Simulation summary

Task: estimate the DFT-r2SCAN result for tetragonal Pt2Cu2BeSi (space group P4/mmm).
Answer: ΔEf -0.2 eV/atom